At the WC level, LaPt$_{3}$B (space group Pm$\bar{3}$m) shows a density of states within about 0.2 eV of the Fermi energy of 0.760 states/eV per atom.
According to DFT-LDA, LaY$_{2}$NO$_{2}$ (space group P$\bar{3}$m1) has a density of states within about 0.2 eV of the Fermi energy of 0.254 states/eV per atom.